According to harmonic transition-state theory on RPBE//rev-vdW-DF2, SiHCl₃* → SiCl₃* + H* on I-precovered, Si-terminated Mo₃Si(110) (5.9 I/nm²) (surface cell area 1.35 nm²) (remark: the barrier may be too high, as the path starts above the reactants' lowest state; the layer rearranges into a higher form than its reference, and a lower one may exist; may be too fast, as any rise to the separated fragments isn't counted; the reactant is unbound in this method, so this means little) has a log10 of the forward rate constant in s⁻¹ (200 °C) of -16.9, a log10 of the forward rate constant in s⁻¹ (300 °C) of -11.9 and a log10 of the forward rate constant in s⁻¹ (400 °C) of -8.4.